DFT results

RuCoNiAl(100) surface (I-4m2), 3.6 Å thick film by HSE06 hybrid DFT → computed band-gap energy 0.00 eV
V2RhPd2(110) surface (I4/mmm), 5.7 Å thick film by r2SCAN meta-GGA → computed band-gap energy 0.00 eV
Ba3Mg2Zn (P4/mmm), (110) surface, 11.6 Å film by r2SCAN+SOC → computed band-gap energy 0.00 eV
Sc5Pt4Zn(110) surface (P4/mmm), 9.4 Å thick film by GGA-PBEsol → computed band-gap energy 0.00 eV
Li2O (Pnma), (010) surface, 7.7 Å film by HSE12s → computed band-gap energy 4.00 eV; vs measured: bulk Li2O (Fm-3m): band gap 8.0 eV (single crystal)
Ni5SnAs2, (001) film, about 11 Å thick (on the ordered crystal's own axes), with P for the outermost As by AM05 → computed band-gap energy 0.00 eV
V3Se4(010) surface (C2/m), 8.3 Å thick film by HSE06 hybrid DFT (remark: not the ground state) → computed band-gap energy 0.00 eV
HfTiPdCu (P4mm) by HSE06 hybrid DFT → computed band-gap energy 0.00 eV
InGa4N2As3 (R3m), (11-20) surface, 3.7 Å film by HSEsol → computed band-gap energy 2.49 eV
K3BAs2 (C2/c), (110) surface, 12.6 Å film by HSE06 hybrid DFT → computed band-gap energy 1.74 eV
SrTe2 (I4/mcm), (100) surface, 6.9 Å film by mBEEF → computed band-gap energy 1.76 eV
Zn2GaPN4 (Pmn21) by DD-r2SCANH+SOC → computed band-gap energy 4.21 eV
Ca2PF (Pmmn) by HSE06 hybrid DFT → computed band-gap energy 1.94 eV
Y3C, (11-20) slab, t ≈ 7 Å, outermost Y atoms replaced with La by HSE06 hybrid DFT → computed band-gap energy 0.00 eV
KScS2(11-20) surface (R-3m), 5.7 Å thick film by GGA-PBEsol → computed band-gap energy 1.46 eV
Pt2Ni5(001) surface (C2/m), 5.7 Å thick film by HSE06 hybrid DFT → computed band-gap energy 0.00 eV